PBE0 gives Mo2 Se2 Te4 W1 (No. 187) a calculated energy band gap of 1.56 eV.
B3PW91 gives Cr2 In1 Na1 O8 (No. 12) (fixed NaGaCr2O8 cell) a calculated energy band gap of 4.11 eV.
HSE06 gives Co1 Mn1 Ni3 Pt4 (No. 44) (+1% (001) biaxial strain) a calculated energy band gap of 0.00 eV.
GGA-PBEsol gives Cu5 Ir1 (No. 123) a calculated energy band gap of 0.00 eV.
HSE06 predicts that Ag4 Cu1 In3 (No. 156) has a calculated energy band gap of 0.00 eV.
GGA-PBEsol gives Co5 Rh1 (No. 189) a calculated energy band gap of 0.00 eV.
HSE06 predicts that TaVSe5 (P-1) has a calculated energy band gap of 0.00 eV.
HSE06 predicts that Au2Ag6Sb (Immm) has a calculated energy band gap of 0.00 eV.
LDA (VWN) gives delta-AuSn (No. 194) (+1% (0001) biaxial strain) a calculated energy band gap of 0.00 eV. Experiment gives unstrained AuSn (B8_1, P63/mmc) a band gap of 0 eV (a metal, no gap).
BEEF-vdW gives Al2 C2 Cr1 Hf3 (No. 156) a calculated energy band gap of 0.00 eV.
mBEEF predicts that C2 Y3 (No. 166) has a calculated energy band gap of 0.00 eV.
HSE06 gives Al5 As1 P2 Sb2 (No. 160) a calculated energy band gap of 0.83 eV.
r²SCAN gives Ge1 Li2 O4 Sn1 (No. 8) a calculated energy band gap of 3.31 eV.
mBEEF predicts that Cs6RbKHg4P4 (Cm) has a calculated energy band gap of 0.88 eV.
rSCAN gives Ag1 Au1 Mn1 (No. 107) a calculated energy band gap of 0.00 eV.
HSE06 predicts that C2 Lu2 N4 O1 (No. 15) has a calculated energy band gap of 4.94 eV.
DD-r2SCANH gives C6H3F5O3Se (No. 2) a calculated energy band gap of 6.68 eV.
HSEsol gives Hg2 S1 Te1 (No. 123) a calculated energy band gap of 0.00 eV.
HISS gives Ag1 Au7 Cu1 Sn3 (No. 44) (-2.4% uniaxial deformation along [010]) a calculated energy band gap of 0.00 eV.
LDA predicts that C4H8N2O2Se (P-1) (-1.5% uniaxial strain along [010]) has a calculated energy band gap of 2.34 eV.
HSE06 gives Y2BiO2 (I4/mmm) (at 5 GPa) a calculated energy band gap of 0.00 eV. When Y2BiO2 (I4/mmm) at ambient pressure is measured, the band gap is 0 eV (a metal, no gap).
GGA-PBEsol predicts that Mn2 S4 Ta1 (No. 12) has a calculated energy band gap of 0.00 eV.
OFR2 gives Nb1 S3 Se5 W3 (No. 156) (P = 1 GPa) a calculated energy band gap of 0.00 eV.
MN12-L predicts that S2 Ta1 (No. 166) ([11-20], [0001] shear strain component = +1.5%) has a calculated energy band gap of 0.00 eV.
LDA gives CsCl-type ReAl a calculated energy band gap of 0.00 eV.
HSE06 predicts that Mo1 O6 Sr3 (No. 14) (-2% (100) biaxial strain) has a calculated energy band gap of 3.73 eV.
HSE06 predicts that As4 Be1 Si2 Zn1 (No. 1) has a calculated energy band gap of 1.72 eV.
LDA (VWN) predicts that Mo1 Nb2 V3 (No. 166) has a calculated energy band gap of 0.00 eV.
SOGGA predicts that As3 Bi1 Pd4 Sr2 (No. 115) has a calculated energy band gap of 0.00 eV.
LDA predicts that Al2 P2 Sr1 (No. 194) (remark: doubtful: the gap is so narrow that the bands may be crossed or inverted) has a calculated energy band gap of 0.05 eV.
HSE06 gives Ca1 Ni1 Si2 (No. 194) (+1% uniaxial deformation along [0001]) a calculated energy band gap of 0.00 eV.
TASK predicts that Cd3Hg2ZnTe6 (P3m1) (+2.4% biaxial strain in the (0001) plane) has a calculated energy band gap of 0.82 eV.